With RPBE, we obtain for Cr on Co's site in hcp Co (P63/mmc) a site-projected magnetic moment at the solute, μ_solute of -2.3 Bohr magnetons and a total magnetization change on defect formation of -5.9 Bohr magnetons.